First-principles data

Zn7P10 in Fdd2, orthorhombic, at 300 K by r²SCAN => κ_ph 0.95 W/(m K), isotopically pure lattice thermal conductivity 0.95 W/(m K), lattice thermal conductivity at a grain size of 100 nm 0.71 W/(m K), lattice thermal diffusivity α_L 0.47 mm²/s, C_V per unit volume 2.03 MJ/(m³ K), heat-capacity-weighted anharmonic linewidth-to-frequency ratio in percent 3.8
MgSrBaSb2 in Cmc21, orthorhombic, holes in the valence band by HSE06 with spin–orbit coupling => Seebeck coefficient S at T = 600 K and doping concentration 1e+18 cm⁻³ 497 μV/K, Seebeck coefficient S at T = 600 K and doping concentration 1e+19 cm⁻³ 305 μV/K, Seebeck coefficient S at T = 600 K and doping concentration 1e+20 cm⁻³ 150 μV/K, Seebeck coefficient S at T = 600 K and doping concentration 1e+21 cm⁻³ 46 μV/K
IrP3O9 in P-1 by r²SCAN => minimum phosphorus–oxygen bond distance d_min 1.50 Å, minimum iridium–oxygen bond distance d_min 2.04 Å
LaAs2 in P21/c by r2SCAN and r2SCAN+rVV10 => highest polar longitudinal optical phonon frequency 233 cm⁻¹
RbCd(NO2)3 in R3 by r²SCAN => α_e 15.9, valence-band Fröhlich constant 7.31, mean LO phonon frequency ω_LO 28 meV
BiHSe2O6 in Cc, monoclinic by r2SCAN+rVV10 and r2SCAN => strongest IR peak position 3129 cm⁻¹, I_IR of the strongest band 3681 km/mol, total integrated IR intensity 10004 km/mol, highest polar longitudinal optical phonon frequency 3186 cm⁻¹
monoclinic BiBaO3 in C2/m, monoclinic by HSE06 with spin–orbit coupling => intrinsic Seebeck coefficient along the direction of highest electrical conductivity at 600 K -192 μV/K, intrinsic Seebeck coefficient along the direction of highest electrical conductivity at 900 K -132 μV/K, undoped Seebeck coefficient along the second-best conducting direction at 600 K -10 μV/K, undoped Seebeck coefficient along the second-best conducting direction at 900 K -29 μV/K, Seebeck coefficient S of the undoped material at 600 K along the principal axis of lowest conductivity -330 μV/K, Seebeck coefficient S of the undoped material at 900 K along the principal axis of lowest conductivity -204 μV/K
BiLa3S6 in Cmc21, orthorhombic by r2SCAN+rVV10 (remark: has imaginary modes; without LO-TO splitting) => highest optical phonon frequency at Γ 308 cm⁻¹
TiMnCa2O6 in I4/m, tetragonal by HSE => high-frequency relative permittivity 5.71, refractive index n 2.39, Δn 0.012, below-gap reflectance 0.168, α_e 15.7 Å³ per formula unit
WMnZn2N4 in I-42m, tetragonal by HSE => high-frequency relative permittivity 6.38, refractive index n 2.53, Δn 0.062, below-gap reflectance 0.187, α_e 15.2 Å³ per formula unit
Y2CF2 in P-3m1, electrons by r2SCAN with spin–orbit coupling => Seebeck coefficient S at room temperature and doping concentration 1e+18 cm⁻³ -542 μV/K, Seebeck coefficient S at room temperature and doping concentration 1e+19 cm⁻³ -345 μV/K, Seebeck coefficient S at room temperature and doping concentration 1e+20 cm⁻³ -161 μV/K, Seebeck coefficient S at room temperature and doping concentration 1e+21 cm⁻³ -45 μV/K
Ruddlesden–Popper Hf2Ba3S7 in I4/mmm, tetragonal, holes in the valence band by r2SCAN with spin–orbit coupling (remark: The undoped crystal's own electrons and holes change the coefficient by 10 μV/K or more up to 10¹⁸ per cm³ at 900 K, and the second set's often at heavier doping and lower temperature too. Those values hang on the gap, and on giving electrons and holes the same relaxation time. r2SCAN usually makes a gap too narrow. HSE06 gives these bands a gap of 1.49 eV) => Seebeck coefficient S at room temperature and doping concentration 1e+18 cm⁻³ 566 μV/K, Seebeck coefficient S at room temperature and doping concentration 1e+19 cm⁻³ 369 μV/K, Seebeck coefficient S at room temperature and doping concentration 1e+20 cm⁻³ 186 μV/K, Seebeck coefficient S at room temperature and doping concentration 1e+21 cm⁻³ 96 μV/K
L12 Ru3Nb, Ru 3d level, reference: ruthenium, in space group 194 by r²SCAN => binding energy below the Fermi energy 279.36 eV, XPS chemical shift -0.64 eV, core-level binding energy shift due to initial-state effects -0.63 eV, final-state contribution to the core-level shift 0.00 eV
Ti2Ta2In in I4/mmm by r²SCAN => temperature coefficient of resistivity at room temperature 0.36 % per K, volume resistivity at 77 K 5.1 μΩ-cm, ρ_wire (8 nm, 300 K, best of three axes) 28 μΩ-cm, current-weighted electron mean free path at room temperature 3.3 nm, τ_Drude (300 K) 7.9 fs, κ_e (Wiedemann–Franz, 300 K) 23 W/(m K)
Hg4AgF10 in C2/m, monoclinic by r²SCAN (remark: has imaginary modes; without LO-TO splitting) => highest optical phonon frequency at Γ 450 cm⁻¹
MoCrSr4O8 in C2/m, monoclinic, at 300 K by r2SCAN+U => κ_ph 5.5 W/(m K), isotopically pure lattice thermal conductivity 5.6 W/(m K), lattice thermal conductivity at a grain size of 100 nm 3.9 W/(m K), lattice thermal diffusivity α_L 2.2 mm²/s, C_V per unit volume 2.48 MJ/(m³ K), heat-capacity-weighted anharmonic linewidth-to-frequency ratio in percent 2.4